Computed values

## molybdenum disilicide (I4/mmm), P bound to the Si vacancy, P next to 5 Mo and 9 Si, including the vacancy's formation, P taken from PH3 with release of H2, removed Si referred to the pure element
PBEsol on rescaled r2SCAN geometries results
remark: not checked against measurements; vacancy energies converge slowly with the cell's size in this crystal
dissolution energy neglecting zero-point vibrations: 0.15 eV
zero-point-corrected dissolution energy (zero-point term from r²SCAN): -0.03 eV

## tungsten disilicide (I4/mmm), H interstitial (H_i), most stable site, H next to 2 Si and 2 W, H taken from H2 gas
RPBE on rescaled r2SCAN geometries results
remark: not checked against measurements
dissolution energy neglecting zero-point vibrations: 1.52 eV
zero-point-corrected dissolution energy (zero-point term from r²SCAN): 1.60 eV